DFT-PBEsol gives a neutral Ga monovacancy (site 1 of 2) in rhombohedral CrGa2AlO6 (R3) (40-atom cell, chemical potentials of the pure elements) an E_form of 4.13 eV.
DFT-PBEsol predicts that a neutral In monovacancy (10-fold site) in tetragonal NiIn5 (I4/mcm) (24-atom supercell) (remark: doubtful) has a near-Fermi-level density of states (DOS, window half-width ≈ 0.4 eV) of 0.447 states/eV per atom.
PET-MAD-S 1.6 (machine-learned potential) gives orthorhombic Rb2Na2Mg3CdBi4 (Fmm2) a bulk modulus B of 19 GPa.
DFT-PBEsol predicts that a substitutional Cd impurity at the Cu site in orthorhombic La2Cu2O5 (Pbam) (on 1 of 8 sublattice sites) (remark: doubtful: the cells may be in different spin or electronic states, so their differences needn't come from the stated change) has a substitutional energy of 0.30 eV.
DFT (r2SCAN) predicts that trigonal CsMnBiCl6 (11-20) (P312) (13.7 Å thin film) has a γ_surf of 0.17 J/m².
WC predicts that tetragonal MnNi2Zn (100) (I4/mmm) (3.7 Å thin film) has a near-Fermi-level density of states (DOS, window half-width ≈ 0.2 eV) of 0.642 states/eV per atom, a spin polarisation of the electronic states near the Fermi level of -18.00 % and a maximum atom-resolved spin moment of 4.043 μ_B.
DFT-PBEsol predicts that tetragonal Cs2Ga3 (101) (I4/mmm) (11.6 Å thin film) has a γ_surf of 0.16 J/m².
r2SCAN+D3(BJ)+SOC predicts that a 2D sheet of monoclinic Sb2SeTe2 (P21/m) (1L nanosheet) (remark: doubtful: it includes the strain energy of another functional's geometry) has an E_f of -0.09 eV/atom.
DFT-PBEsol gives a substitutional Ag impurity at the Ru site in tetragonal RuRh4Al5 (P4/mmm) (on 1 of 4 sublattice sites) a substitutional energy of 1.27 eV.
hybrid DFT (HSE06) predicts that trigonal KLi2LuSb2 (11-20) (P-3m1) (4.6 Å thin film) has an ionization potential (IP) of 3.99 eV.
r2SCAN+SOC predicts that Mg2IrSi2 (P4/mbm) has an E_f of -0.50 eV/atom.
hybrid DFT (HSE06) predicts that hexagonal W2Ir3Co3 (P-6m2) (remark: doubtful: it includes the strain energy of another functional's geometry) has an E_f of -0.18 eV/atom.
r2SCAN+rVV10 gives monoclinic Sn2Si5 (001) (C2/m) (film thickness: 9.2 Å, termination: H) an ionization potential (IP) of 4.69 eV.
BEEF-vdW gives monoclinic LiPoO2Br (010) (P21/m) (4.1 Å thin film) an electron affinity of 4.12 eV.
r2SCAN+rVV10 predicts that triclinic Fe2Si7GeAs3P5 (P1) (remark: doubtful: it includes the strain energy of another functional's geometry) has an alloy formation enthalpy from the P1 parent compounds Fe2Si8As3P5 and Fe2Ge8As3P5 of 8.685 meV/atom.
DFT-PBEsol gives a neutral B interstitial in V5Pd7 (C2/m) (36-atom cell) a near-Fermi-level density of states (DOS, window half-width ≈ 0.4 eV) of 0.937 states/eV per atom and a spin polarisation of the electronic states near the Fermi level of -0.04 %.